{"formula": "Ag segregated at the fcc Cu Σ5 (210)[001] symmetric tilt GB", "case": "solute coverage of 1.17 nm⁻²", "xc": "r²SCAN", "remark": "this method missed its lab check", "min. E_seg, E(most stable segregation site) − E(most stable site in bulk Cu) [eV]": -0.59}